Simulation summary

- Rh(CH2CHCH2)2 adsorbed on Rh(111) precovered with 3.8 N per nm², 1.57 nm² cell: rev-vdW-DF2 net atoms-in-molecules (AIM) charge of the adsorbate 0.07 e, work function change upon adsorption, ΔΦ -0.82 eV, highest adsorbate normal-mode frequency (harmonic approximation) 3102 cm-1
- Si2H6 adsorbed on Si-terminated Mo3Si(110) precovered with 3.7 PF3 per nm², 1.35 nm² cell: rev-vdW-DF2 (remark: the layer rearranges into a higher form than its reference, and a lower one may exist) net atoms-in-molecules (AIM) charge of the adsorbate -0.22 e, work function change upon adsorption, ΔΦ -0.22 eV, highest adsorbate normal-mode frequency (harmonic approximation) 2176 cm-1
- Ir(MeCp)(cod) adsorbed on Ir(211) precovered with 7.7 CO per nm², 1.82 nm² cell, cod: 1,5-cyclooctadiene: rev-vdW-DF2 net atoms-in-molecules (AIM) charge of the adsorbate 0.52 e, work function change upon adsorption, ΔΦ -1.57 eV, highest adsorbate normal-mode frequency (harmonic approximation) 3159 cm-1
- Al(C2H5)(CH3) on Al-terminated ZrAl3(110) with the ZrAl₃-type (D0₂₃) structure: rev-vdW-DF2 (remark: some starts fell apart, so it may be short-lived) net atoms-in-molecules (AIM) charge of the adsorbate -0.13 e, ΔWF on adsorption, 1.47 nm² per adsorbate 0.10 eV, highest adsorbate normal-mode frequency (harmonic approximation) 2995 cm-1
- MoO2Cl2 adsorbed on bare Ag(111), coverage 0.87 per nm², intact: r2SCAN+rVV10 net QTAIM charge of the adsorbate -0.69 e, adsorption-induced work function change 0.79 eV
- AlCl3 adsorbed at 7.3 Br nm⁻² precoverage on the Al-terminated γ-TiAl(110) surface, cell cross-section 1.37 nm^2: rev-vdW-DF2 (remark: the surface itself rearranges; an adsorbed state may be short-lived; the layer has a lower arrangement that the search missed; may include a further rebuilding of the surface) net atoms-in-molecules (AIM) charge of the adsorbate -0.07 e, work function change upon adsorption, ΔΦ 0.23 eV, highest adsorbate normal-mode frequency (harmonic approximation) 580 cm-1
- (CH3)2NNH2 adsorbed on the (110) face of molybdenum with an existing adlayer of 2.3 EtCp/nm², cell cross-section 1.75 nm^2: rev-vdW-DF2 net atoms-in-molecules (AIM) charge of the adsorbate 0.01 e, work function change upon adsorption, ΔΦ -0.22 eV, highest adsorbate normal-mode frequency (harmonic approximation) 3353 cm-1
- HNMe2 adsorbed on bare RuO2(110), coverage 0.85 per nm², intact: r2SCAN+rVV10 (remark: the slab's magnetism is unchecked; the slab's magnetism is probably much exaggerated) net QTAIM charge of the adsorbate 0.23 e, adsorption-induced work function change -0.84 eV, modulus of the adsorbate's Hirshfeld-projected spin magnetic moment 0.00 μB
- SiHCl3 on Si-terminated NbSi2(10-12) with 16.9 Nb atoms per nm² preadsorbed, cell cross-section 1.53 nm^2: rev-vdW-DF2 (remark: the surface itself rearranges; the layer rearranges into a lower form than its reference; an adsorbed state may be short-lived; it may split as it lands; the layer is metastable) net atoms-in-molecules (AIM) charge of the adsorbate -0.22 e, work function change upon adsorption, ΔΦ -0.34 eV, highest adsorbate normal-mode frequency (harmonic approximation) 2149 cm-1
- Ni(EtCp)2 adsorbed on Ni/Si-terminated NiSi(111) precovered with 2.6 N(CH3)2 per nm², cell cross-section 1.54 nm^2: rev-vdW-DF2 net atoms-in-molecules (AIM) charge of the adsorbate -1.04 e, work function change upon adsorption, ΔΦ 0.01 eV, highest adsorbate normal-mode frequency (harmonic approximation) 3143 cm-1
- CF4 on the bare platinum (111) surface, molecular adsorption, coverage 0.94 nm⁻²: r2SCAN+rVV10 net QTAIM charge of the adsorbate -0.03 e, adsorption-induced work function change -0.12 eV
- CH3NCHCCH2 adsorbed on Al/Cu-terminated θ-CuAl2(101): rev-vdW-DF2 net atoms-in-molecules (AIM) charge of the adsorbate -1.87 e, ΔWF on adsorption, 1.41 nm² per adsorbate -0.44 eV, highest adsorbate normal-mode frequency (harmonic approximation) 3004 cm-1